crystal  case  functional  Ge-N distance (bond to the leaving group) [Å]
second intermediate in the aqueous cleavage of the Ge-N bond of Ge(OH)3-NH2 (a cluster model of the oxidised surface of a nitride of Ge) by H2O2 (keeping its O-O bond)  3 further explicit waters, etchant at 1 mol/L, associative path; at this point: adduct  B3LYP-D4/C-PCM  2.023